DFT results

Compound; Space group; Method; Worst-axis resistivity scaling figure of merit ρ_0 × λ [×10⁻¹⁶ Ω m²]
Ti₂CoPdCu₂Al₂; P4̄m2, No. 115; DFT (r2SCAN); 30.2
Ti-Cu-Zn compound Ti₄Cu₃Zn₂; C2/m, No. 12; DFT (r2SCAN); 27.6